Computed values

With r2SCAN with HSE06 band edges, we obtain for the GaP(100)/TiCu2Al interface (remark: this method failed its lab check) an electron barrier height of 0.92 eV and a hole barrier height of 1.32 eV.
Calculations on the Ca2Ga2O5(010) (Ima2)/SiC(110) (F-43m) heterojunction with r2SCAN+rVV10 with HSE06 band edges yield a valence band offset of the film with respect to the substrate of -1.41 eV and a conduction band offset of the film with respect to the substrate of 0.37 eV.
With r2SCAN+rVV10, we obtain for TaSi2(10-10) (P6_422) on SrTe(100) (Fm-3m) a shortest interfacial contact distance of 2.78 Å and an interface dipole of 0.71 eV.
With r2SCAN+rVV10, we obtain for a SnSe2/ZrSe2 heterobilayer an interface binding energy of 13.29 meV/Å^2, a d_int of 3.431 Å and an interface dipole of -0.058 eV.
With r2SCAN+rVV10, we obtain for R-3m PtCoO2(0001) on P63/mmc BaAgSb(0001) (remark: this method failed a lab check: work of separation) a separation work of 1.98 J m⁻².
With r2SCAN+rVV10, we obtain for Cr(100) (Im-3m) on InSe(0001) (R3m) (remark: this method failed a lab check: work of separation) a separation work of 1.36 J m⁻².
With r2SCAN+rVV10 with HSE06 band edges, we obtain for RuO2(110)/single-layer ZrS3 (remark: this method failed a lab check: a barrier's change between two contacts, against spectra) an electron barrier height of 0.808 eV and a hole barrier height of 1.216 eV.
With r2SCAN, we obtain for the Si(100)/LuSi interface, with segregated In an interfacial energy per unit area (γ_int) of 1.15 J m⁻².
Calculations on Pd(110) (Fm-3m) on GaP(110) (F-43m) with r2SCAN+rVV10 (remark: this method failed a lab check: work of separation) yield a separation work of 2.67 J m⁻².
Calculations on crystalline Zr3HfC4/a-ZrO2, with 2 interfacial O atoms per nm² with r2SCAN (remark: a learned potential made the glass) yield a Φm,vac (separated metal slab) of 4.539 eV and a work per unit area to separate the interface without relaxation of 4.051 J m⁻².
With r2SCAN+rVV10, we obtain for Pm-3m VIr3(100) on Fm-3m SrO(100) (remark: this method failed a lab check: work of separation) a separation work of 1.82 J m⁻².
With r2SCAN, we obtain for Co3Al/a-Al2O3 (remark: a learned potential made the glass; this method failed a lab check: effective work function on HfO₂) a Φm,eff of 4.018 eV.